r2SCAN shifted to the HSE06 gap run on monoclinic MgRuO₄ in No. 13 finished: refractive index at long wavelengths = 2.94, electronic permittivity = 8.63, refractive index at 589 nm = 3.04, birefringence at long wavelengths = 0.287, birefringence at 589 nm = 0.753, onset of direct absorption at 1 per μm = 1.52 eV